Calculated properties

PBE predicts that ErHf2B6 (space group P6/mmm) has a shear modulus of 219.7 GPa and a Young's modulus of 495 GPa.

r²SCAN+rVV10 predicts that FeCrO2(OH)2 (space group P21/c) has a shear modulus of 112 GPa and a Young's modulus of 281 GPa.

r2SCAN predicts that Cu2ZnSiS4 (space group Pmn21, No. 31) has a shear modulus of 38 GPa and a Young's modulus of 101 GPa.

r2SCAN gives HfNi4Au (space group F-43m, No. 216) a shear modulus of 98 GPa and a Young's modulus of 255 GPa.

r2SCAN gives BaAgP (space group P63/mmc) a shear modulus of 36 GPa and a Young's modulus of 88 GPa.

r2SCAN gives Eu2LuBe2Si4 (space group Amm2, No. 38) a shear modulus of 71 GPa and a Young's modulus of 164 GPa.

PBE gives CrCoB (space group Pnma, No. 62) a shear modulus of 158 GPa and a Young's modulus of 402 GPa.

r2SCAN gives Cs2BiF6 (space group Fm-3m, No. 225) a shear modulus of 5 GPa and a Young's modulus of 13 GPa.

PBE predicts that Ni2ZrSn (space group Fm-3m, No. 225) has a shear modulus of 47 GPa and a Young's modulus of 126 GPa.

r2SCAN predicts that 2H-LiNbS2 has a shear modulus of 62 GPa and a Young's modulus of 149 GPa.

r²SCAN+rVV10 predicts that RbTlSe (space group P-43m, No. 215) has a shear modulus of 13 GPa and a Young's modulus of 32 GPa.

PBE gives MnB (space group I41/amd, No. 141) a shear modulus of 177 GPa and a Young's modulus of 429 GPa.

r2SCAN predicts that RbAuF2 (space group Pa-3, No. 205) has a shear modulus of 6 GPa and a Young's modulus of 15 GPa.

PBE predicts that Nb2Ru5SnB2 (space group P4/mbm) has a shear modulus of 131 GPa and a Young's modulus of 335 GPa.

r²SCAN+rVV10 predicts that CsHg2 (space group Imma, No. 74) has a shear modulus of 6 GPa and a Young's modulus of 16 GPa.

PBE predicts that Zr3GeO8 (space group I-42m, No. 121) has a shear modulus of 52 GPa and a Young's modulus of 144 GPa.